DFT results

| compound | symmetry | case | method | remark | result |
|---|---|---|---|---|---|
| InTe | Fm-3m | Sr substituting for In, 1 in 16 | r²SCAN | - | DOS within ~0.4 eV of E_F 0.438 states/eV per atom |
| Pd6Cu2B | Fm-3m | Li substituting for Pd, 1 in 24 | r2SCAN+rVV10 | doubtful | DOS within ~0.4 eV of E_F 0.460 states/eV per atom |
| ZrFe3B2 | P6/mmm, No. 191 | Ga atom occupying a B lattice site (Ga_B), 1/12 substitution | v2-sregTM | - | DOS within ~0.4 eV of E_F 0.724 states/eV per atom; spin polarisation near the Fermi level -45.77 %; total spin magnetic moment of the cell 18 μ_B; largest on-site spin moment 1.246 μ_B |
| Zr2CuS4 | I41/amd | - | GGA-PBEsol | - | DOS within ~0.4 eV of E_F 0.373 states/eV per atom |
| W2HfTiSi2Ge6 | C2 | - | LDA | - | DOS within ~0.4 eV of E_F 0.367 states/eV per atom |
| Sr2AuGe3 | Fmmm, No. 69 | - | mTASK | - | DOS within ~0.4 eV of E_F 0.157 states/eV per atom |
| MgNi5P2 | Immm | - | GGA-PBEsol | - | DOS within ~0.4 eV of E_F 0.557 states/eV per atom |
| TiIr5 | Cmmm, No. 65 | - | HSE | - | DOS within ~0.4 eV of E_F 0.600 states/eV per atom |
| Sr4Au2N | I4/mmm, No. 139 | - | HSE | - | DOS within ~0.4 eV of E_F 0.384 states/eV per atom |
| MgPt5P | P4/mmm | Cl substituting for P, 1 in 4 | r2SCAN+SOC | - | DOS within ~0.4 eV of E_F 0.433 states/eV per atom |
| Mg6RhIn2 | P31m, No. 157 | Al atom occupying an In lattice site (Al_In), 1/12 substitution | HSE | doubtful | DOS within ~0.4 eV of E_F 0.322 states/eV per atom |
| Ca2MgPt7P3 | I-4m2, No. 119 | - | HSE12 | - | DOS within ~0.4 eV of E_F 0.212 states/eV per atom |